Computed values

| compound | symmetry | case | functional | result | observed |
|---|---|---|---|---|---|
| Ag2AuIn | P4/mmm, no. 123 | lattice parameters set to Ni2AuIn values | PBEsol | elastic stiffness coefficient c13 368.5 GPa; elastic stiffness coefficient c33 386.5 GPa; elastic stiffness coefficient c44 156.5 GPa; Poisson's ratio (Voigt–Reuss–Hill average) 0.430; polycrystalline longitudinal sound velocity 5.210 km/s; S-wave velocity of the polycrystalline material 1.821 km/s | - |
| YRu2Li3 | P6/mmm, no. 191 | - | PBEsol | elastic stiffness coefficient c13 29.62 GPa; elastic stiffness coefficient c33 114.9 GPa; elastic stiffness coefficient c44 30.04 GPa; maximum local spin moment 0.266 Bohr magnetons; Poisson's ratio (Voigt–Reuss–Hill average) 0.376 | - |
| Ni3Fe | I4/mmm, no. 139 | lattice parameters set to Ni3Al values | PBEsol | elastic stiffness coefficient c13 171.1 GPa; elastic stiffness coefficient c33 259.0 GPa; elastic stiffness coefficient c44 146.0 GPa; maximum local spin moment 2.828 Bohr magnetons; Poisson's ratio (Voigt–Reuss–Hill average) 0.294; polycrystalline longitudinal sound velocity 5.956 km/s | unstrained Ni3Fe (Pm-3m): ordered moment 3 μB (for Fe, ordered alloy, approximate value, neutron scattering) |
| Cs4CdAs2 | R-3m, no. 166 | - | BLYP+D3(BJ) | elastic stiffness coefficient c13 8.33 GPa; elastic stiffness coefficient c33 30.75 GPa; elastic stiffness coefficient c44 3.80 GPa; Poisson's ratio (Voigt–Reuss–Hill average) 0.333; polycrystalline longitudinal sound velocity 2.355 km/s; S-wave velocity of the polycrystalline material 1.177 km/s | - |